Simulation summary

Task: estimate the rev-vdW-DF2 result for the reaction Ni(iPr-amd)2* → Ni(iPr-amd)* + iPr-amd* on Ni-terminated δ-Ni2Si(100) (axes b < a < c) (iPr-amd: N,N'-diisopropylacetamidinate) (remark: this method puts whole depositions too far uphill).
Answer: reaction energy (each species adsorbed separately) -1.84 eV

Task: estimate the rev-vdW-DF2 result for CNC* dissociation into CN* and C* on Ni(111).
Answer: C-N distance in the transition state (breaking bond) 1.92 Å, magnitude of the transition state's imaginary frequency (rigid slab) 322 cm-1, net Bader charge on the adsorbate in the transition state -0.93 e and zero-point correction to the forward barrier -0.04 eV

Q: What does DFT-r2SCAN give for H_i in a-In-Ga-Zn-O (In:Ga:Zn = 1:2:1) (H sitting 1.57 Å from the Ga it is bonded to, first O neighbour of H at 2.54 Å, defect in the -1 charge state) (remark: a learned potential made the glass; this method's wavenumbers just missed their lab check)?
A: The highest harmonic wavenumber of H is 1857 cm-1 and the Bader charge of H is -0.39 e.

Q: What does PBE0-D3(BJ)/SMD//B3LYP-D4 give for the aqueous cleavage of the Ga-O bond of Ga(OH)2(H2O)-OIn(OH)2(H2O) (a cluster model of an oxide of In, Ga, Zn or Sn, such as IGZO or ITO) by oxalic acid (with 3 extra explicit water molecules and 1 M etchant, route where the new group first attaches to the metal) (remark: this method missed its lab check; the change with temperature is unreliable; the metal has fewer neighbors than in many solids, so may react far more easily than its film; the metal may hold too few waters; ωB97M-V's barriers on metals are below measured ones; forms with a further bridge, which can be much lower, were left out)?
A: The log10 of the Eyring rate per bond in s⁻¹ (80 °C, 1 mol/L of etchant) is 4.6.

Task: estimate the DD-PBE0 on HSE06 geometries result for an Au-on-Si substitution in low quartz (SiO₂) (charge -2, spin 1/2, about C1 symmetry, nucleus: Si with 4 O at 1.56 to 1.65 Å, 3.35 Å from the atom with the most spin).
Answer: net spin on the atom (in its Voronoi cell) 0.005 electrons

Q: What does HSE06-D3(BJ)//r2SCAN+rVV10 give for the reaction Al(HCOO)* + 2 F* → Al vacancy + AlF2(HCOO)(g) at a top Al atom (originally bonded to 2 O and 2 F) on amorphous Al₂O₃ with 7.2 F/nm² (in-plane supercell area: 1.11 nm2) (remark: not checked against measurements; one patch of a glass that a learned potential made; the surface is metastable, as it has a lower form)?
A: The desorption energy of the etch product is 3.20 eV.

Task: estimate the rev-vdW-DF2 result for the reaction Al(CH3CH(CH2)CH3)2* + ScCl3* → Al(CH3CH(CH2)CH3)2Cl* + ScCl2* on Al/Sc-terminated Al3Sc(111) (remark: this method puts whole depositions too far uphill).
Answer: reaction energy (each species adsorbed separately) 0.73 eV

Q: What does rev-vdW-DF2 give for Ir(CH3C(O)CHC(CH2)O)(acac) adsorbed on Al/Ir-terminated IrAl(110) (acac: acetylacetonate)?
A: The longest C-O bond length within the adsorbate is 1.39 Å and the longest Ir-O bond length within the adsorbate is 2.04 Å.

Q: What does DFT-HSE06 give for N occupying the oxygen site in underdense a-InGaZnO₄ (ρ = 5.24 g cm⁻³) (at an O site with original bond lengths of 1.86 and 1.89 Å (Zn–O) and 2.05 Å (In–O)) (remark: a learned potential made the glass; not checked against measurements, and a related check on crystals missed; one site in one model)?
A: The transition level above valence band (+1/-1) is 1.59 eV.

Q: What does binary-encounter-Bethe (BEB) theory on Hartree-Fock orbitals with an ωB97M-V threshold give for gaseous CCl3O (name: trichloromethoxy radical) (remark: not checked against measurements)?
A: The electron energy at the peak of the ionization cross section is 79 eV.

Task: estimate the CCSD(T)//ωB97X-D3(BJ) result for the polar dissociation of an isolated PO₂I molecule to POI⁺ and O⁻ by electron impact (remark: not checked against measurements).
Answer: thermochemical threshold energy at 0 K 13.24 eV

Q: What does ωB97M-V//ωB97X-D3(BJ) give for IrI(CO)₃⁻(g) → Ir(CO)₃(g) + I⁻(g) (remark: not checked against measurements)?
A: The dissociation energy at 0 K is 1.75 eV.

Task: estimate the transition-state theory on rev-vdW-DF2//r2SCAN+rVV10 result for the reaction [C4H9O3P]H* + Hf(NMe2)4 → [C4H9O3P]Hf(NMe2)3* + HNMe2 (Hf(NMe2)4 = tetrakis(dimethylamido)hafnium) at a full inhibitor layer of butylphosphonic acid (bound by BuPO3H2 → PC4H10O3* + ½ H2; 5.4 per nm²), less one molecule per cell, on clean Cu(111) surface (lateral cell area 1.48 nm², under 10 Pa of gas) (remark: not checked against measurements; the reference layer relaxed to a lower form; with estimated vibrations).
Answer: log10 of the net rate per site in s⁻¹, ignoring competing reactions (150 °C) -20.2, log10 of the net rate per site in s⁻¹, ignoring competing reactions (250 °C) -17.4 and log10 of the net rate per site in s⁻¹, ignoring competing reactions (350 °C) -15.4

Task: estimate the rev-vdW-DF2 result for a substitutional N atom in the top layer of W(100) (N moves off-site on relaxation) (remark: metastable, as the impurity lies over 1 eV lower away from the site).
Answer: height of N above the clean surface's top atoms -1.09 Å, displacement of N from the lattice site 1.12 Å, distance from N to the nearest W 2.12 Å, Bader charge of N -1.42 e and largest displacement of a host atom 0.46 Å

Task: estimate the ωB97M-V/SMD//B3LYP-D4 with no outer waters result for the monoanion [NbOF₂(OH)₂(H₂O)]⁻ in water solution (singlet state, distorted octahedral geometry).
Answer: intrinsic atomic orbital charge on Nb 1.89 e, mean intrinsic atomic orbital charge per F ligand -0.62 e, mean intrinsic atomic orbital charge per hydroxide ligand -0.49 e, intrinsic atomic orbital charge on the oxo ligand -0.75 e, intrinsic atomic orbital charge on the water ligand 0.10 e and intrinsic atomic orbital charge on the most positive H 0.426 e

Q: What does DD-PBE0 give for a single Cl-for-O substitution in amorphous-phase In₂O₃ (replacing O that was bonded to In at 2.06, 2.13, 2.21 and 2.44 Å, Fermi energy at the conduction band edge, with respect to ½Cl₂ and ½O₂) (remark: a learned potential made the glass; not checked against measurements; one site in one model)?
A: The formation energy (charge +1) is 1.75 eV.